DFT results

Ge2As2Te5 [P-3m1, No. 164] was studied in the study of doping limits (r2SCAN+rVV10, against HSE06's band edges), where its n-type doping limit below the conduction band minimum equals 0.65 eV and its E_pin(p-type) − E_VBM equals -0.01 eV. Within the study of doping limits (r2SCAN, against HSE06's band edges), Li2CdSnTe4 [I-42m, No. 121] is found to have an n-type doping limit below the conduction band minimum of 0.232 eV and an E_pin(p-type) − E_VBM of 0.61 eV. Within the study of doping limits (r2SCAN+rVV10, against HSE06's band edges), In4SnTe7 [Pmn2_1, No. 31] is found to have an n-type doping limit below the conduction band minimum of 0.493 eV and an E_pin(p-type) − E_VBM of 0.28 eV. Sc2In4O9 [P-3c1, No. 165] was studied in the study of doping limits (r2SCAN, against HSE06's band edges), where its n-type doping limit below the conduction band minimum equals -0.52 eV and its E_pin(p-type) − E_VBM equals 0.85 eV.